Simulation summary

iron disilicide in P4/mmm, under biaxial strain of -0.8% in the (001) plane | rev-vdW-DF2 (remark: without LO-TO splitting) | highest phonon wavenumber at q = 0 (without LO–TO splitting): 542 cm-1
Ti4RhPd in P4/mmm, -3% biaxial (001) strain at constant perpendicular cell length | PET-OMat-S (machine-learned potential) (remark: without LO-TO splitting) | highest phonon wavenumber at q = 0 (without LO–TO splitting): 349 cm-1
HfTaVSi6 in P2 | PBEsol (remark: without LO-TO splitting) | highest phonon wavenumber at q = 0 (without LO–TO splitting): 418 cm-1
WIr7 in Fm-3m | HSE06 (remark: without LO-TO splitting) | highest phonon wavenumber at q = 0 (without LO–TO splitting): 203 cm-1
As2Se3 in C2/m, -1.5% uniaxial strain along [100] | PET-OMat-S+D3(BJ) (machine-learned potential) (remark: without LO-TO splitting) | highest phonon wavenumber at q = 0 (without LO–TO splitting): 246 cm-1
Pt5GaP in P4/mmm, uniaxially strained by -4.5% along [110] | r²SCAN (remark: without LO-TO splitting) | highest phonon wavenumber at q = 0 (without LO–TO splitting): 369 cm-1
SrPdH4 in Immm, +4.5% shear strain between [001] and [100] | r²SCAN (remark: without LO-TO splitting) | highest phonon wavenumber at q = 0 (without LO–TO splitting): 1963 cm-1
CuMg3Zn2 in Amm2 | r²SCAN (remark: without LO-TO splitting) | highest phonon wavenumber at q = 0 (without LO–TO splitting): 306 cm-1